{"formula": "Ra2CeReO6", "sg": "Fm-3m", "xc": "HSE06", "theoretical min. direct gap [eV]": 1.26}
{"formula": "orthorhombic SrZnGaAl2", "sg": "Imm2, No. 44", "xc": "r²SCAN", "average QTAIM charge of Sr [e]": 1.33, "average QTAIM charge of Zn [e]": -0.49, "average QTAIM charge of Ga [e]": -1.52, "average QTAIM charge of Al [e]": 0.34}
{"formula": "monoclinic V2OBr3", "sg": "P21/m, No. 11", "xc": "r2SCAN+U+rVV10", "formation energy from the elements [eV/atom]": -1.40}
{"formula": "tetragonal CuMgO2", "sg": "I41/amd, No. 141", "xc": "HSE06", "max abs(m) in Cu atomic spheres [Bohr magnetons]": 0.73, "max abs(m) in O atomic spheres [Bohr magnetons]": 0.14}
{"formula": "cubic Fr2ThI6", "sg": "Fm-3m, No. 225", "xc": "HSE06", "theoretical energy gap [eV]": 3.87}
{"formula": "orthorhombic SrPt2In5", "sg": "Immm, No. 71", "xc": "r²SCAN", "shear modulus [GPa]": 32.8, "modulus of elasticity [GPa]": 85.6, "Poisson's ratio σ": 0.30, "volumetric mass density [g/cm3]": 9.25, "bulk modulus B [GPa]": 71.3, "universal anisotropy": 0.17}
{"formula": "Na2TlReCl8", "sg": "P2/m", "xc": "HSE06", "theoretical min. direct gap [eV]": 0.86}
{"formula": "hexagonal Zr6GaSn2", "sg": "P-62m, No. 189", "xc": "r²SCAN", "hyperbolic bandwidth [eV]": 0.00, "interband ε2 averaged over 800–2500 nm": 27}
{"formula": "orthorhombic Ti2MoGa3", "sg": "Cmmm, No. 65", "xc": "r²SCAN", "N(EF) [per eV per atom]": 0.32}
{"formula": "monoclinic Ag4Co2F9", "sg": "C2/c, No. 15", "xc": "r2SCAN+U", "magnetization [T]": 0.38, "DOS spin polarization at EF [%]": -100}
{"formula": "BaPdV2O8", "sg": "P-3", "xc": "r²SCAN", "hole effective mass mh* in the (001) plane [m₀]": 5.1, "c-axis hole effective mass [m₀]": 1.8}
{"formula": "trigonal CaMg2As2", "sg": "P-3m1, No. 164", "xc": "GW (G₀W₀@r2SCAN)", "theoretical energy gap [eV]": 2.49}
{"formula": "orthorhombic Ti6AuC4", "sg": "Cmcm, No. 63", "xc": "r²SCAN", "ε″ (interband, 0.5 eV)": 55, "ε″ (interband, 0.75 eV)": 46, "ε″ (interband, 1 eV)": 38, "ε″ (interband, 1.25 eV)": 21, "ε″ (interband, 1.5 eV)": 16, "ε″ (interband, 2 eV)": 15}
{"formula": "Y2ScZnN", "sg": "P4/mmm", "xc": "r²SCAN", "principal EFG component Vzz at the Y site [×10²¹ V/m²]": -11.6, "quadrupole asymmetry parameter for yttrium": 0.03, "principal EFG component Vzz at the Sc site [×10²¹ V/m²]": -10.3, "quadrupole asymmetry parameter for scandium": 0.00, "abs(CQ) for Sc [MHz]": 54.9, "highest Sc NQR frequency [MHz]": 11.8}
{"formula": "orthorhombic Y2Fe5C4", "sg": "Fmmm, No. 69", "xc": "r²SCAN", "Y 4d orbital occupancy per atom": 2.2, "band center ε_4d − EF of occupied Y states [eV]": -3.41, "Fe 3d orbital occupancy per atom": 6.6, "band center ε_3d − EF of occupied Fe states [eV]": -2.91, "C 2p orbital occupancy per atom": 3.4, "band center ε_2p − EF of occupied C states [eV]": -5.05}
{"formula": "tetragonal VRuRh2", "sg": "P4/mmm, No. 123", "xc": "r²SCAN", "ε″ (interband, 0.5 eV)": 65, "ε″ (interband, 0.75 eV)": 50, "ε″ (interband, 1 eV)": 71, "ε″ (interband, 1.25 eV)": 73, "ε″ (interband, 1.5 eV)": 60, "ε″ (interband, 2 eV)": 63}
{"formula": "Pb2BiInS5", "sg": "Cmc21", "xc": "r2SCAN+rVV10", "Pb 6s orbital occupancy per atom": 1.9, "occupied Pb 6s band centre relative to the VBM [eV]": -7.00, "Pb 6p orbital occupancy per atom": 1.5, "Bi 6s orbital occupancy per atom": 2.0, "occupied Bi 6s band centre relative to the VBM [eV]": -9.81, "Bi 6p orbital occupancy per atom": 2.2}
{"formula": "hexagonal KAgSO4", "sg": "P63, No. 173", "xc": "r2SCAN with spin–orbit coupling", "spin-splitting energy ΔE (VB) [meV]": 3, "CB spin splitting [meV]": 0.00}
{"formula": "ScAl7", "sg": "Fm-3m", "xc": "r²SCAN", "principal EFG component Vzz at the Sc site [×10²¹ V/m²]": 0.00}
{"formula": "orthorhombic YMg2Zn10", "sg": "Fmmm, No. 69", "xc": "r²SCAN", "ε″ (interband, 0.5 eV)": 64, "ε″ (interband, 0.75 eV)": 59, "ε″ (interband, 1 eV)": 57, "ε″ (interband, 1.25 eV)": 46, "ε″ (interband, 1.5 eV)": 45, "ε″ (interband, 2 eV)": 34}
{"formula": "monoclinic Sr3Ir2Zn4", "sg": "C2/m, No. 12", "xc": "r²SCAN", "volume-specific absorption cross-section σ_abs/V of a small sphere in H₂O (400–700 nm) [μm²/μm³]": 20, "volume-specific absorption cross-section σ_abs/V of a small sphere in H₂O (700–1350 nm) [μm²/μm³]": 6.7}
{"formula": "monoclinic Ca2Ir2Ga", "sg": "C2/c, No. 15", "xc": "r²SCAN", "mean atoms-in-molecules (AIM) basin volume for Ca [Å^3]": 13.8, "mean atoms-in-molecules (AIM) basin volume for Ir [Å^3]": 29.1, "mean atoms-in-molecules (AIM) basin volume for Ga [Å^3]": 18.2}
{"formula": "tetragonal YTiCo2", "sg": "P4/mmm, No. 123", "xc": "r²SCAN", "largest sphere-integrated spin magnetic moment [Bohr magnetons]": 1.38}
{"formula": "orthorhombic Ca2Mg5Zn4", "sg": "Immm, No. 71", "xc": "r²SCAN", "principal EFG component Vzz at the Ca site [×10²¹ V/m²]": 0.97, "quadrupole asymmetry parameter for calcium": 0.94, "abs(CQ) for Ca [MHz]": 0.952, "highest Ca NQR frequency [MHz]": 0.184, "principal EFG component Vzz at the Zn site [×10²¹ V/m²]": -2.59, "quadrupole asymmetry parameter for zinc": 0.82}